Computed values

IrAlO4 (space group No. 65)
functional: r²SCAN
elastic constant (C11): 644 GPa
elastic constant (C12): 40.7 GPa
elastic constant (C13): 99.4 GPa
elastic constant (C22): 401 GPa
elastic constant (C23): 213 GPa
elastic constant (C33): 541 GPa

NiSr4 (space group No. 64)
functional: r2SCAN+rVV10
elastic constant (C44): 6.2 GPa
elastic constant (C55): 9.4 GPa
elastic constant (C66): 7.0 GPa

MoAs2S (space group C2/m)
functional: r²SCAN
elastic constant (C46): -6.4 GPa

Ba3Au4Sb4 (space group C2/m)
functional: r2SCAN+rVV10
elastic constant (C44): 23.1 GPa
elastic constant (C55): 24.2 GPa
elastic constant (C66): 29.2 GPa
elastic constant (C15): -2.7 GPa
elastic constant (C25): 9.3 GPa
elastic constant (C35): 1.2 GPa